Bi2AlLi3 [Ibam] | DFT-r2SCAN | mean on site force constant (Li): 24 N/m | mean on site force constant (Al): 92 N/m | mean on site force constant (Bi): 80 N/m
IrLi6KO6 [R-3m] | DFT-r2SCAN | rms displacement along one axis at 0 K (K): 0.061 Å | rms displacement along one axis at 0 K (Li): 0.076 Å | rms displacement along one axis at 0 K (Ir): 0.026 Å | rms displacement along one axis at 0 K (O): 0.055 Å
L21 AlMnPd2 | DFT-r2SCAN | rms displacement along one axis at 0 K (Pd): 0.040 Å | rms displacement along one axis at 0 K (Mn): 0.043 Å | rms displacement along one axis at 0 K (Al): 0.053 Å
CsTi2Cl7 [P2/c], at 600 K | r2SCAN+U+rVV10 | lattice thermal conductivity within one 100 nm grain (a): 0.35 W/(m K) | lattice thermal conductivity within one 100 nm grain (b): 0.63 W/(m K) | lattice thermal conductivity within one 100 nm grain (c): 0.62 W/(m K)
FeSbSe [P21/c] | DFT-r2SCAN | electronic permittivity: 23.7 | ionic permittivity: 11.4 | refractive index: 4.86 | birefringence: 0.123 | reflectance below the gap: 0.434 | electronic polarisability: 11.4 Å³ per formula unit
Na4CoTeO6 [P2/c], at 600 K | r2SCAN+U | median free path (heat carriers): 11 nm | median speed (heat carriers): 3.3 km/s | median lifetime (heat carriers): 3.0 ps
Pt2CoO6 [P-31m] | r2SCAN+U | mean on site force constant (Co): 142 N/m | mean on site force constant (Pt): 670 N/m | mean on site force constant (O): 236 N/m
CaSrBa2Se4 [P2/m], holes | HSE06 with spin–orbit coupling | Seebeck coefficient at 600 K (doping 1e+18 per cm³): 600 μV/K | Seebeck coefficient at 600 K (doping 1e+19 per cm³): 403 μV/K | Seebeck coefficient at 600 K (doping 1e+20 per cm³): 217 μV/K | Seebeck coefficient at 600 K (doping 1e+21 per cm³): 82 μV/K
PdNa2H4 [I4/mmm] | DFT-r2SCAN | static dielectric constant: 7
GdCr3(BO3)4 [R32] | r2SCAN+U and HSE06 (remark: signs depend on the cell's orientation) | piezoelectric strain coefficient (d11): -6.1 pC/N | piezoelectric strain coefficient (d14): 12.7 pC/N
Cr4AlZnS8 [F-43m], for T = 300 K | DFT-r2SCAN (remark: metallic, and in good metals electrons carry most of the heat; the lattice part leaves out scattering by electrons, so may be too high) | lattice thermal conductivity: 13 W/(m K) | isotopically pure lattice thermal conductivity: 13 W/(m K) | lattice thermal conductivity in 100 nm grains: 5.7 W/(m K) | lattice thermal diffusivity: 6.4 mm²/s | isochoric heat capacity: 2.03 MJ/(m³ K) | heat capacity weighted anharmonic linewidth percent of frequency: 0.73
Ga2Te2Se [Cc] | HSE06 with spin–orbit coupling | undoped Seebeck coefficient (900 K): -309 μV/K